Computed values

Calculations on the gas-phase silyl-transfer TS leading from the reactants MoO2Cl2 and SiHCl3 to the products MoO2(SiCl3)Cl and HCl (singlet pathway) with ωB97X-D3(BJ) yield a Mo-Cl distance (breaking bond) of 2.55 Å, a Mo-Cl Mayer bond order (breaking bond) of 0.55, a H-Si distance (breaking bond) of 1.92 Å, a H-Si Mayer bond order (breaking bond) of 0.18, a Mo-Si distance (forming bond) of 2.70 Å and a Mo-Si Mayer bond order (forming bond) of 0.64.